Computed values

compound & system & functional & remark & formation energy of a vacancy with respect to N2 at 0 K, without correction [eV] \\
\hline
wurtzite-phase AlN(0001) film with top and bottom RuAl(110) electrodes shorted together & 8 cation planes thick, CsCl-type RuAl strained to fit the film, abrupt single-domain model, polarized from bottom to top, with one N vacancy in the outermost layer at the bottom interface, one per 83 Å², neutral cell & PBEsol with a finer k-mesh on r²SCAN+rVV10 geometries & not checked against measurements; the electrode is strained by up to 6.2%; an electrode reconstructed & 2.13 \\
wurtzite-phase AlN(0001) layer between two aluminum (111) contacts held at the same potential & 8 cation planes thick, fcc Al strained to fit the film, abrupt single-domain model, polarized from bottom to top, with one N vacancy in the layer of cation plane 2 from the bottom, one per 58 Å², neutral cell & RPBE on r²SCAN+rVV10 geometries & not checked against measurements; an electrode reconstructed & 4.44 \\